Task: estimate the r2SCAN+rVV10 result for AlEt3 adsorbed on bare NiSi(010), in the setting Pnma, whose b is the shortest axis (coverage 0.89 per nm², intact) (remark: the thin slab distorts; the surface is metastable, as it has a lower form; at best metastable, as a reacted form is lower in r2SCAN+rVV10).
Answer: min. d(Al–Ni), adsorbate Al to surface Ni 2.45 Å, min. d(C–Ni), adsorbate C to surface Ni 2.10 Å, largest change in Al-C bond length on adsorption 0.247 Å, largest change in C-H bond length on adsorption 0.024 Å and largest adsorption-induced change in C-C bond length -0.018 Å

Task: estimate the LDA on r2SCAN+rVV10 geometries result for a free-standing (111) film of 4 cation layers cut from non-polar orthorhombic (Pbcn) HfO2 (indexed on a 4.9 × 5.7 × 5.2 Å cell, bare) (remark: not checked against measurements; it may have no barrier to the lower form; only metastable).
Answer: surface energy γ (mean of both faces) 1.57 J/m², excess energy over the monoclinic bulk crystal (space group P21/c) 776.1 meV per cation and abs(E_vac(top face) − E_vac(bottom face)) 0.00 eV